{"compound": "Ta2Hf2Te3SSe4", "space_group": "Cm, #8", "method": "HSE06+D3(BJ)", "remark": "doubtful: it includes the strain energy of another functional's geometry", "energy of mixing from HfTaS2Se2 and HfTaTe2Se2 in the P2/m structure [meV/atom]": 6.324}